Simulation summary

formula, space group, system, functional, heat of formation [eV per atom], measured
cubic InBF4, #215, -, r2SCAN+rVV10, -2.68, -
cubic PtCaGe, #198, -, r2SCAN meta-GGA, -0.94, -
rhombohedral Li3Ge, #166, -, r2SCAN meta-GGA, -0.30, -
HfTa4W, P4/mmm, -, r2SCAN+rVV10, 0.05, -
orthorhombic Ba2Ge5Si, #38, -, r2SCAN+rVV10, -0.38, -
rhombohedral Sr2NI, #166, -, r2SCAN+rVV10, -1.35, -
zinc blende GaSb, -, -, HSE06 hybrid DFT, -0.25, formation enthalpy = -41.84 kJ/mol (298 K)
cubic Ga3Zn, #221, -, r2SCAN meta-GGA, 0.13, -
NbTe4I, C2/m, -, r2SCAN+D4, -0.37, -
cubic Bi12Ru4La, #204, -, r2SCAN meta-GGA, -0.10, -
rhombohedral PbSrSeS, #160, -, r2SCAN+rVV10, -1.53, -
hexagonal TaKTe3, #194, -, r2SCAN+rVV10, -0.64, -
cubic RhPSe, #198, -, r2SCAN meta-GGA, -0.74, -
rhombohedral SnHfO3, #160, -, r2SCAN meta-GGA, -2.72, -
monoclinic SnCdSrO4, #10, -, HSE06 hybrid DFT, -1.87, -
β-ZrSi, #63, -, BEEF-vdW, -0.93, "ZrSi (FeB type, Pnma): formation enthalpy = -37 kcal/mol, or -0.802 eV/atom (298 K)"
tetragonal ReSi2, -, -, r2SCAN meta-GGA, -0.15, "formation enthalpy = -16.6 kcal/mol (MoSi2 type, 298 K)"
tetragonal CoSrSi, #129, -, r2SCAN+rVV10, -0.42, -
orthorhombic Li2B2S5, #63, -, r2SCAN+rVV10, -0.82, -
triclinic PdNaPCl6, #1, -, r2SCAN+rVV10, -1.09, -
monoclinic SbSeBr, #12, NM calculation, r2SCAN+rVV10, -0.48, -
rhombohedral ThZnN2, #166, -, r2SCAN meta-GGA, -1.12, -
orthorhombic TlBH4, #63, -, r2SCAN meta-GGA, -0.08, -
Pd2CdTe, I4/mmm, -, r2SCAN meta-GGA, -0.24, -
CuAlCl4, P-42c, -, r2SCAN+D4, -1.43, -
tetragonal In2YbTe3, #139, -, r2SCAN meta-GGA, -0.86, -
cubic SnAuLu, #216, -, r2SCAN meta-GGA, -0.88, -
monoclinic BiSbCl2, #12, -, r2SCAN+rVV10, -0.78, -
monoclinic Be2K2TeS4, #12, -, r2SCAN+rVV10, -1.02, -
triclinic AlIBr4Cl4, #1, -, rev-vdW-DF2, -0.68, -
B2 OsHf, -, -, r2SCAN meta-GGA, -0.77, formation enthalpy = -93.4 kJ/mol
orthorhombic AcSbTe2, #38, -, rev-vdW-DF2, -0.91, -